Computed values

Q: What does DFT-HSE06 give for AsIZn2 (No. 122)?
A: The calculated energy gap is 2.24 eV.

Task: estimate the r²SCAN+D4 result for Cd2Hg2S5Zn (No. 160) ((0001) biaxial strain, ε∥ = +1.5%, ε⊥ = 0).
Answer: calculated energy gap 0.57 eV

Q: What does HSE12s give for CsCl-type RhZr?
A: The calculated energy gap is 0.00 eV.
Experiment gives RhZr (phase not stated) a band gap of 0 eV (a metal, no gap).

Task: estimate the DSH result for KLiSeO4 (F-43m).
Answer: calculated energy gap 9.13 eV

Task: estimate the DFT-r2SCAN result for RbAu2PSe4 (I222) (at 1.5 GPa).
Answer: calculated energy gap 1.07 eV

Task: estimate the DFT-HSE06 result for Mg3ZnCd (Imm2) (at 1.5 GPa).
Answer: calculated energy gap 0.00 eV

Q: What does DFT (LDA) give for ScHfRuPt (F-43m)?
A: The calculated energy gap is 0.00 eV.

Task: estimate the WC result for Pb3S3SeSn (No. 8) (remark: doubtful: the cells may differ in a second way, such as a distortion that only some of them made, so their differences needn't come from the stated change).
Answer: calculated energy gap 0.20 eV

Task: estimate the DFT-PBEsol result for Rh6TaW (No. 187).
Answer: calculated energy gap 0.00 eV

Q: What does DFT-HSE06 give for Al5As5In2P2 (No. 160)?
A: The calculated energy gap is 1.59 eV.

Q: What does DFT-PBEsol give for PSbSnZn (No. 9)?
A: The calculated energy gap is 0.19 eV.

Task: estimate the DFT-PBEsol result for cubic BaZrO3 (Pm-3m).
Answer: calculated energy gap 3.17 eV
In the lab, it shows a band gap of 5.33 eV (cubic perovskite).